Calculated properties

Compound & Method & Energy relative to the starting structure [eV] \\
\hline
Si: silicon with 1 B and 3 O added, and 1 Si removed, in charge state −1, structure 88986c & PBEsol & -1.13 \\
HfO$_{2}$ in the polar orthorhombic phase after addition of 2 Si and removal of 2 Hf and 1 O (q = +2, structure 440022) & PBEsol & -0.07 \\
Al2O3: α-Al2O3 with 1 F and 2 O added, in charge state −1, structure b815fc & PBEsol & 0.23 \\
TiN: the TiN(001) surface with 1 O and 2 H added, and 1 Ti removed, structure f1c886 & r²SCAN & -0.87 \\
InP: InP with 2 N added, and 2 In and 1 P removed, structure 324a20 & r²SCAN & -2.05 \\
GaN: GaN with 3 F added and 1 Ga removed, in charge state +1, structure 39f9b2 & PBEsol & 0.19 \\
ZrO2: monoclinic ZrO2 with 2 Al and 1 O added, and 2 Zr removed, in charge state −1, structure 028a07 & PBEsol & -0.47 \\
SiC: 4H-SiC with 1 B and 1 N added, and 1 C removed, structure 15399e & PBEsol & -2.45 \\
Ru: the Ru(0001) surface with 4 N added, structure b5dd9d & r²SCAN & -0.87 \\